Relaxed structures from a DFT study of Se on N's site at the threading screw (c-type) dislocation in GaN (P63mc)

They can include metastable forms and reference structures, such as a clean host or a free molecule. Learned potentials proposed many of the starting structures, and made any amorphous part.

The defect in the dipole's cell (Ga336N335Se, charge +1), relaxed in r2SCAN:
672
Lattice="17.5781 -19.2567 2.5678 20.6375 19.2567 -2.5087 0 0 10.3674" pbc="T T T"
N 15.404 13.274 -1.378
N 16.974 10.524 -1.334
N 23.313 10.571 -1.312
N 24.899 13.333 -1.299
N 20.143 10.551 -1.244
N 18.558 13.306 -1.184
N 21.728 13.326 -1.164
N 23.301 16.094 -0.994
Ga 13.749 8.69 -0.909
Ga 26.519 8.742 -0.904
N 20.132 16.08 -0.946
Ga 15.356 11.43 -0.788
Ga 15.341 5.946 -0.656
Ga 24.903 6.016 -0.698
Ga 16.943 8.694 -0.68
Ga 23.322 8.741 -0.677
Ga 24.926 11.483 -0.741
Ga 20.133 8.718 -0.6
Ga 18.541 11.453 -0.615
Ga 21.732 11.474 -0.601
Ga 16.952 14.194 -0.561
Ga 18.536 5.962 -0.51
Ga 21.724 5.985 -0.519
Ga 20.137 14.21 -0.458
Ga 23.327 14.224 -0.514
Ga 23.309 3.255 -0.35
N 4.252 3.241 -0.253
Ga 16.946 3.213 -0.327
Ga 20.132 3.228 -0.28
Ga 18.544 16.951 -0.234
Ga 21.718 16.965 -0.225
Ga 12.195 0.462 0.017
Ga 15.377 0.467 -0.009
Ga 18.554 0.471 0.005
Ga 21.716 0.488 0.015
Ga 24.863 0.522 -0.023
N 32.812 3.212 -0.003
N 7.498 3.23 0.057
N 9.265 0.389 0.231
Ga 2.638 2.288 0.229
Ga 23.373 -2.267 0.399
Ga 5.831 2.286 0.351
Ga 34.468 2.262 0.381
N 28.281 -3.153 0.549
Ga 13.822 -2.282 0.478
N 9.053 5.947 0.505
N 31.246 5.988 0.453
Ga 26.576 -2.232 0.65
Ga 31.258 2.242 0.643
N 29.603 3.263 0.603
N 10.619 8.698 0.704
N 29.659 8.74 0.719
N 29.796 -5.959 0.834
Ga 24.974 -5.028 0.802
N 8.949 -3.143 0.768
N 10.741 3.212 0.808
Ga 32.879 5.025 0.835
N 7.431 -5.92 0.909
Ga 12.243 -5.02 0.901
Ga 10.634 -2.241 0.932
Ga 9.052 2.384 0.871
Ga 7.394 5.028 0.874
N 28.062 5.982 0.907
N 12.221 5.942 0.975
N 13.792 8.692 1.046
Ga 10.652 -7.763 1.13
Ga 26.566 -7.791 1.098
N 26.482 8.742 1.052
Ga 28.152 -5.015 1.221
N 31.455 -3.23 1.176
Ga 8.984 7.772 1.157
N 15.394 11.429 1.165
N 24.898 11.502 1.214
N 5.818 -3.161 1.309
N 26.443 3.238 1.295
Ga 29.732 5.078 1.285
N 15.369 5.918 1.3
N 24.877 5.985 1.257
N 16.964 8.682 1.274
N 23.303 8.734 1.276
N 18.553 11.462 1.338
Ga 9.064 -4.98 1.354
N 13.797 3.136 1.438
Ga 10.582 5.02 1.393
N 18.547 5.932 1.444
N 21.722 5.951 1.436
N 20.135 8.708 1.353
N 21.722 11.486 1.352
N 16.979 14.218 1.393
N 23.31 14.256 1.441
Ga 7.479 -7.763 1.486
Ga 29.739 -7.804 1.464
N 34.551 -3.186 1.53
Ga 12.162 7.78 1.544
Ga 28.115 7.825 1.526
N 20.14 14.237 1.495
Ga 29.842 -2.352 1.622
N 16.966 3.166 1.63
N 23.322 3.183 1.608
Ga 31.358 -5.089 1.71
N 7.165 -0.369 1.657
Se 28.273 0.193 1.683
N 20.144 3.181 1.676
Ga 13.758 10.526 1.659
Ga 26.523 10.577 1.704
N 18.553 16.991 1.72
N 21.718 17.003 1.729
Ga 5.879 -5.026 1.777
N 4.172 -0.389 1.801
Ga 28.127 2.55 1.774
Ga 26.501 5.118 1.794
Ga 15.346 7.777 1.843
Ga 24.919 7.836 1.835
Ga 7.4 -2.25 1.882
N 1.04 -0.41 1.851
N 32.967 -0.396 1.875
N 36.107 -0.418 1.922
N 15.405 0.395 1.946
Ga 13.748 5.024 1.87
Ga 16.956 10.518 1.899
Ga 23.331 10.571 1.919
Ga 15.381 13.237 1.858
Ga 24.931 13.324 1.929
N 29.953 -0.421 2.013
N 12.247 0.29 1.972
N 18.571 0.42 1.96
N 21.734 0.43 1.972
N 24.916 0.397 1.964
Ga 18.543 7.789 1.997
Ga 21.734 7.81 1.994
Ga 20.142 10.547 1.987
Ga 18.551 13.282 2.046
Ga 12.225 2.219 2.052
Ga 16.944 5.04 2.097
Ga 23.326 5.068 2.073
Ga 21.738 13.305 2.067
N 18.614 -16.023 2.247
Ga 4.257 -2.277 2.183
Ga 32.957 -2.31 2.175
N 2.625 2.353 2.185
Ga 20.137 5.054 2.159
Ga 23.329 16.059 2.234
N 15.401 -16.029 2.301
N 17.009 -2.337 2.277
N 20.194 -2.328 2.266
Ga 8.806 0.344 2.305
Ga 15.374 2.287 2.316
Ga 24.921 2.315 2.276
N 34.456 2.34 2.342
N 5.809 2.382 2.3
Ga 20.138 16.04 2.284
N 13.833 -2.361 2.429
N 23.386 -2.334 2.36
Ga 18.552 2.301 2.396
Ga 21.733 2.315 2.395
N 17.004 -13.29 2.497
N 20.213 -13.287 2.508
N 18.607 -5.074 2.486
N 21.801 -5.073 2.544
N 13.795 -13.29 2.643
N 18.608 -10.552 2.604
N 17.009 -7.815 2.627
N 20.208 -7.813 2.62
N 15.416 -5.08 2.58
N 26.573 -2.43 2.64
Ga 2.615 0.464 2.587
Ga 5.723 0.476 2.581
N 31.25 2.405 2.622
N 23.427 -13.292 2.692
N 15.404 -10.553 2.677
N 21.813 -10.555 2.686
Ga 16.99 -0.454 2.699
Ga 20.148 -0.449 2.707
Ga 23.285 -0.442 2.738
Ga 34.548 0.441 2.692
Ga 31.534 0.547 2.74
Ga 37.685 0.454 2.667
Ga 17.023 -16.974 2.798
N 13.814 -7.813 2.787
N 23.404 -7.822 2.765
N 24.986 -5.103 2.756
Ga 13.838 -0.46 2.75
N 8.966 2.27 2.827
N 7.423 5.06 2.827
N 32.852 5.084 2.791
N 25.015 -10.558 2.923
N 12.206 -10.529 2.897
N 12.231 -5.089 2.853
N 10.678 -2.421 2.892
Ga 26.245 -0.605 2.943
Ga 18.6 -3.206 2.98
Ga 21.772 -3.204 3.026
Ga 4.207 3.213 2.974
Ga 15.422 -14.226 3.118
Ga 18.61 -14.223 3.056
Ga 21.795 -14.222 3.146
N 10.611 -7.767 3.087
N 26.599 -7.813 3.053
Ga 15.436 -3.211 3.064
Ga 10.716 -0.535 3.103
N 9.031 7.764 3.114
Ga 17.016 -11.473 3.232
Ga 20.199 -11.472 3.24
Ga 17.02 -5.964 3.202
Ga 20.195 -5.961 3.188
N 28.191 -5.084 3.176
Ga 24.93 -3.251 3.219
Ga 32.892 3.211 3.212
N 29.641 5.042 3.246
Ga 15.429 -8.72 3.336
Ga 18.608 -8.718 3.256
Ga 21.786 -8.722 3.329
Ga 23.364 -5.976 3.327
N 9.01 -4.988 3.315
Ga 7.38 3.179 3.27
Ga 13.83 -11.467 3.378
Ga 23.382 -11.475 3.406
N 29.785 -7.809 3.42
N 7.433 -7.749 3.443
Ga 13.851 -5.972 3.378
Ga 12.299 -3.239 3.359
N 10.627 4.969 3.355
N 12.203 7.75 3.501
N 28.068 7.804 3.482
Ga 12.241 -8.696 3.56
Ga 24.969 -8.725 3.55
Ga 26.546 -5.978 3.632
N 29.902 -2.538 3.562
N 13.79 10.525 3.614
Ga 10.659 -11.446 3.666
Ga 10.655 -5.929 3.718
N 31.421 -5.112 3.658
N 5.846 -4.976 3.735
N 27.955 2.32 3.741
N 26.45 5.068 3.744
Ga 8.979 5.921 3.73
Ga 31.299 5.959 3.683
N 26.488 10.571 3.659
Ga 28.166 -3.274 3.768
N 7.431 -2.168 3.841
N 13.795 4.984 3.827
N 15.376 7.762 3.799
N 24.891 7.817 3.788
N 15.383 13.294 3.81
Ga 9.065 -8.684 3.888
Ga 28.149 -8.726 3.884
Ga 29.654 3.222 3.862
N 18.553 7.778 3.949
N 21.723 7.798 3.947
Ga 10.571 8.691 3.933
Ga 29.704 8.729 3.947
N 16.968 10.531 3.851
N 20.14 10.553 3.94
N 23.312 10.57 3.873
N 24.897 13.333 3.885
Ga 9.08 -3.162 3.974
N 12.241 2.175 3.997
Ga 10.564 3.135 4
N 23.301 5.043 4.025
N 18.55 13.312 4
N 21.724 13.327 4.021
Ga 29.749 -5.986 4.059
Ga 7.479 -5.924 4.137
N 32.986 -2.28 4.123
N 4.258 -2.23 4.139
N 16.965 5.011 4.051
N 20.136 5.027 4.112
Ga 28.106 5.984 4.133
Ga 29.825 -0.717 4.18
N 24.867 2.281 4.223
Ga 12.152 5.927 4.203
N 20.121 16.084 4.239
N 23.296 16.095 4.19
N 15.38 2.246 4.27
N 21.721 2.275 4.348
Ga 13.749 8.692 4.275
Ga 26.52 8.738 4.281
Ga 31.407 -3.341 4.434
N 18.554 2.264 4.35
Ga 15.349 11.442 4.395
Ga 24.925 11.482 4.443
Ga 5.9 -3.172 4.534
N 2.652 0.504 4.539
N 5.853 0.538 4.513
Ga 26.489 3.283 4.537
Ga 15.341 5.947 4.528
Ga 24.908 6.007 4.492
Ga 16.941 8.698 4.504
Ga 23.323 8.738 4.508
N 34.519 0.48 4.646
N 37.687 0.493 4.62
Ga 20.133 8.719 4.584
Ga 18.538 11.457 4.569
Ga 21.731 11.474 4.584
Ga 16.941 14.202 4.623
N 13.773 -0.509 4.706
N 16.97 -0.492 4.654
N 20.145 -0.485 4.66
N 23.297 -0.482 4.69
N 31.364 0.413 4.672
Ga 13.739 3.198 4.661
Ga 18.536 5.963 4.674
Ga 21.725 5.984 4.665
Ga 20.132 14.212 4.726
Ga 23.325 14.225 4.67
N 17.014 -16.917 4.756
Ga 34.538 -3.241 4.758
N 26.369 -0.495 4.822
Ga 28.011 0.501 4.841
Ga 23.312 3.253 4.831
N 18.592 -3.23 4.935
Ga 7.51 -0.401 4.897
N 4.253 3.242 4.931
Ga 16.946 3.213 4.857
Ga 20.133 3.228 4.905
N 18.606 -14.174 5.01
N 15.389 -3.233 5.02
N 21.793 -3.228 4.982
Ga 4.265 -0.447 5.036
Ga 18.528 16.954 4.95
Ga 21.712 16.965 4.959
N 15.408 -14.179 5.073
N 21.803 -14.166 5.099
N 20.205 -5.969 5.142
Ga 1.07 -0.461 5.082
Ga 32.942 -0.52 5.111
N 10.465 -0.406 5.084
N 17.006 -11.443 5.186
N 20.207 -11.44 5.193
N 18.607 -8.706 5.209
N 17.002 -5.969 5.156
N 24.989 -3.243 5.177
Ga 36.111 -0.478 5.154
Ga 12.195 0.462 5.202
Ga 15.377 0.467 5.175
Ga 18.553 0.471 5.191
Ga 21.713 0.486 5.204
Ga 24.831 0.539 5.211
N 7.499 3.231 5.241
N 32.823 3.215 5.174
N 13.805 -11.441 5.332
N 15.403 -8.705 5.29
N 21.809 -8.711 5.283
N 13.794 -5.962 5.334
N 23.407 -5.977 5.283
N 12.165 -3.205 5.322
N 23.41 -11.451 5.36
N 9.265 0.389 5.415
Ga 2.639 2.289 5.413
Ga 15.431 -16.055 5.527
Ga 18.61 -16.048 5.476
N 12.199 -8.697 5.516
N 25.013 -8.722 5.507
Ga 16.999 -2.285 5.507
Ga 20.18 -2.282 5.496
Ga 5.832 2.287 5.535
N 10.61 -11.455 5.622
N 26.612 -5.964 5.592
Ga 23.36 -2.271 5.587
Ga 34.474 2.263 5.563
N 31.238 5.972 5.639
Ga 17.016 -13.301 5.727
Ga 20.196 -13.297 5.738
N 10.59 -5.932 5.677
Ga 18.603 -5.039 5.717
N 28.232 -3.188 5.718
Ga 13.821 -2.283 5.662
N 9.053 5.949 5.689
Ga 18.607 -10.547 5.835
N 9.02 -8.693 5.844
N 28.196 -8.731 5.842
Ga 15.422 -5.038 5.811
Ga 21.786 -5.038 5.774
Ga 26.535 -2.299 5.847
Ga 31.279 2.248 5.826
N 29.606 3.216 5.803
Ga 13.839 -13.296 5.87
Ga 23.378 -13.305 5.919
Ga 15.426 -10.545 5.907
Ga 21.79 -10.55 5.917
Ga 17.016 -7.793 5.858
Ga 20.199 -7.793 5.851
N 10.62 8.702 5.889
N 29.657 8.735 5.903
Ga 13.833 -7.788 6.018
Ga 23.382 -7.801 5.997
N 29.787 -5.959 6.017
Ga 24.961 -5.045 5.996
N 8.947 -3.143 5.953
N 10.741 3.213 5.992
Ga 32.88 5.024 6.021
Ga 12.243 -10.537 6.125
N 7.43 -5.921 6.093
Ga 12.242 -5.02 6.085
Ga 10.633 -2.241 6.116
Ga 9.052 2.384 6.055
Ga 7.395 5.03 6.058
N 28.065 5.97 6.088
Ga 24.977 -10.561 6.152
N 12.221 5.943 6.159
N 13.792 8.694 6.23
N 26.485 8.737 6.236
Ga 10.651 -7.765 6.314
Ga 26.563 -7.797 6.282
Ga 8.985 7.774 6.34
N 15.392 11.435 6.347
Ga 28.144 -5.023 6.408
N 31.379 -3.178 6.366
N 24.895 5.966 6.444
N 24.899 11.5 6.398
Ga 9.063 -4.98 6.538
N 5.816 -3.161 6.493
N 26.484 3.187 6.487
Ga 29.72 5.043 6.467
N 15.37 5.919 6.484
N 16.963 8.684 6.457
N 20.135 8.708 6.537
N 23.309 8.728 6.461
N 18.553 11.463 6.522
N 21.724 11.483 6.536
Ga 29.738 -7.802 6.647
N 13.798 3.136 6.621
Ga 10.582 5.021 6.577
N 18.548 5.933 6.628
N 21.724 5.952 6.619
N 16.979 14.223 6.576
N 23.311 14.255 6.624
Ga 7.478 -7.764 6.67
N 34.525 -3.174 6.714
Ga 29.73 -2.233 6.745
Ga 12.162 7.782 6.727
Ga 28.115 7.814 6.708
N 20.14 14.237 6.679
N 7.164 -0.37 6.841
N 16.967 3.165 6.814
N 23.323 3.19 6.788
Ga 13.758 10.528 6.842
Ga 31.33 -5.054 6.892
N 28.274 0.365 6.859
Ga 28.143 2.322 6.928
N 20.146 3.181 6.86
Ga 26.524 10.573 6.887
N 18.554 16.993 6.902
N 21.719 17.003 6.912
Ga 5.878 -5.027 6.961
N 1.031 -0.409 7.036
N 4.169 -0.389 6.986
Ga 26.524 5.074 6.969
Ga 15.346 7.778 7.027
Ga 24.927 7.824 7.016
Ga 15.379 13.245 7.037
Ga 7.399 -2.25 7.066
N 32.901 -0.385 7.071
N 36.081 -0.414 7.11
N 29.575 -0.282 7.133
N 15.408 0.395 7.13
N 18.578 0.419 7.145
Ga 13.749 5.025 7.053
Ga 16.955 10.52 7.081
Ga 23.334 10.567 7.102
Ga 24.932 13.323 7.113
N 12.248 0.29 7.156
N 21.755 0.428 7.159
N 24.928 0.432 7.151
Ga 12.226 2.219 7.236
Ga 18.543 7.789 7.18
Ga 21.735 7.81 7.178
Ga 20.142 10.547 7.17
Ga 18.55 13.283 7.229
Ga 21.738 13.304 7.25
Ga 16.945 5.041 7.281
Ga 20.139 5.054 7.342
Ga 23.329 5.07 7.255
N 18.616 -16.021 7.431
Ga 4.254 -2.277 7.367
Ga 32.915 -2.305 7.358
N 2.623 2.353 7.368
Ga 23.329 16.059 7.417
N 15.406 -16.028 7.484
N 17.012 -2.337 7.461
N 20.201 -2.327 7.451
N 23.402 -2.321 7.545
Ga 8.806 0.343 7.49
Ga 15.375 2.287 7.5
Ga 24.928 2.336 7.457
N 34.449 2.342 7.523
N 5.808 2.382 7.483
Ga 20.138 16.041 7.466
N 13.834 -2.361 7.613
Ga 18.554 2.301 7.58
Ga 21.739 2.314 7.577
N 17.005 -13.289 7.681
N 20.215 -13.285 7.692
N 18.61 -5.073 7.67
N 21.807 -5.066 7.728
N 13.795 -13.29 7.827
N 18.609 -10.55 7.788
N 17.01 -7.814 7.811
N 20.211 -7.809 7.804
N 15.417 -5.08 7.764
N 26.627 -2.365 7.812
Ga 2.609 0.463 7.77
Ga 5.721 0.476 7.764
N 31.241 2.427 7.816
N 23.428 -13.289 7.876
N 15.404 -10.552 7.861
N 21.815 -10.549 7.871
Ga 13.84 -0.46 7.934
Ga 16.994 -0.454 7.883
Ga 26.5 -0.464 7.879
Ga 20.162 -0.447 7.889
Ga 23.332 -0.432 7.93
Ga 34.507 0.443 7.879
Ga 31.398 0.547 7.863
Ga 37.67 0.454 7.851
Ga 17.026 -16.973 7.983
N 13.813 -7.814 7.971
N 23.411 -7.806 7.951
N 12.231 -5.09 8.037
N 25.002 -5.058 7.951
N 8.966 2.27 8.011
N 7.423 5.06 8.011
N 32.853 5.082 7.977
N 25.017 -10.552 8.108
N 12.203 -10.534 8.081
N 10.678 -2.421 8.076
Ga 18.611 -14.221 8.24
N 26.602 -7.799 8.238
Ga 15.438 -3.211 8.248
Ga 18.605 -3.205 8.164
Ga 21.787 -3.195 8.209
Ga 4.206 3.213 8.157
Ga 15.423 -14.225 8.302
Ga 21.796 -14.221 8.33
N 10.61 -7.769 8.271
Ga 10.716 -0.535 8.287
N 9.031 7.766 8.298
Ga 17.017 -11.472 8.416
Ga 20.201 -11.469 8.424
Ga 18.61 -8.716 8.44
Ga 17.022 -5.963 8.386
Ga 20.2 -5.957 8.371
N 28.202 -5.059 8.369
Ga 24.978 -3.181 8.403
Ga 32.89 3.207 8.404
N 29.644 5.069 8.426
Ga 15.429 -8.72 8.52
Ga 21.792 -8.714 8.513
Ga 23.378 -5.954 8.51
N 9.01 -4.989 8.499
Ga 12.3 -3.24 8.543
Ga 7.38 3.179 8.454
N 10.627 4.97 8.538
Ga 13.83 -11.467 8.561
Ga 23.384 -11.471 8.59
N 7.434 -7.751 8.627
N 29.786 -7.802 8.604
Ga 13.851 -5.973 8.561
Ga 12.24 -8.699 8.744
Ga 24.972 -8.717 8.734
N 29.928 -2.472 8.703
N 12.203 7.75 8.685
N 28.069 7.812 8.665
Ga 10.655 -11.455 8.848
Ga 26.554 -5.958 8.815
N 31.417 -5.093 8.84
N 13.792 10.523 8.798
N 26.489 10.573 8.842
Ga 10.655 -5.93 8.901
N 5.846 -4.977 8.918
Ga 28.197 -3.237 8.94
N 27.953 2.385 8.881
N 26.45 5.084 8.923
Ga 8.979 5.922 8.914
Ga 31.304 5.97 8.862
N 7.431 -2.169 9.025
Ga 29.67 3.257 9.011
N 13.794 4.984 9.011
N 15.377 7.761 8.982
N 24.89 7.822 8.969
Ga 9.065 -8.688 9.072
Ga 28.149 -8.721 9.068
N 18.555 7.776 9.132
N 21.724 7.798 9.13
Ga 10.571 8.692 9.116
Ga 29.706 8.733 9.129
Ga 29.752 -5.98 9.245
Ga 9.081 -3.163 9.157
N 12.241 2.175 9.181
Ga 10.564 3.135 9.183
N 16.965 5.011 9.235
N 23.299 5.046 9.209
Ga 7.479 -5.925 9.321
N 32.993 -2.271 9.305
N 4.258 -2.23 9.322
Ga 29.76 -0.677 9.273
N 20.136 5.027 9.295
Ga 28.106 5.996 9.316
N 24.866 2.298 9.408
Ga 12.152 5.927 9.386
N 15.38 2.246 9.454
N 18.554 2.265 9.534
N 21.721 2.278 9.531
Ga 31.408 -3.317 9.601
Ga 5.9 -3.173 9.718
N 2.651 0.503 9.722
N 5.853 0.537 9.696
Ga 27.978 0.64 9.687
Ga 26.468 3.317 9.707
N 16.97 -0.492 9.837
N 20.147 -0.484 9.842
N 26.387 -0.438 9.844
N 31.323 0.409 9.826
N 34.509 0.484 9.828
N 37.683 0.493 9.803
Ga 13.739 3.198 9.844
N 17.01 -16.917 9.939
Ga 34.538 -3.236 9.941
N 13.773 -0.509 9.889
N 23.299 -0.475 9.881
N 18.596 -3.229 10.118
Ga 7.51 -0.401 10.08
N 18.606 -14.175 10.194
N 15.39 -3.233 10.204
N 21.803 -3.224 10.166
Ga 4.264 -0.448 10.219
N 15.408 -14.18 10.257
N 21.803 -14.166 10.283
N 17.003 -5.968 10.34
N 20.209 -5.966 10.325
Ga 1.068 -0.461 10.264
Ga 32.915 -0.506 10.274
Ga 36.103 -0.476 10.332
N 10.465 -0.406 10.267
N 17.007 -11.443 10.369
N 20.208 -11.439 10.376
N 18.608 -8.705 10.393
N 25.027 -3.207 10.363
N 13.806 -11.44 10.516
N 23.412 -11.449 10.544
N 15.404 -8.705 10.473
N 21.813 -8.707 10.466
N 13.796 -5.961 10.517
N 23.417 -5.965 10.466
N 12.166 -3.205 10.505
Ga 15.426 -16.058 10.711
Ga 18.608 -16.049 10.659
N 12.201 -8.695 10.699
N 25.016 -8.717 10.69
Ga 17.001 -2.285 10.69
Ga 20.185 -2.281 10.677
N 10.613 -11.447 10.803
N 26.623 -5.954 10.774
Ga 17.016 -13.302 10.91
Ga 20.197 -13.297 10.922
N 10.591 -5.93 10.86
Ga 18.605 -5.038 10.9
Ga 18.608 -10.546 11.018
N 9.021 -8.691 11.027
N 28.197 -8.73 11.025
Ga 17.017 -7.792 11.042
Ga 20.201 -7.792 11.034
Ga 15.424 -5.037 10.994
Ga 21.79 -5.035 10.957
Ga 13.84 -13.296 11.054
Ga 23.378 -13.304 11.103
Ga 15.427 -10.545 11.091
Ga 21.792 -10.547 11.1
Ga 13.834 -7.787 11.201
Ga 23.386 -7.794 11.178
Ga 24.978 -10.559 11.335
Ga 12.245 -10.534 11.308
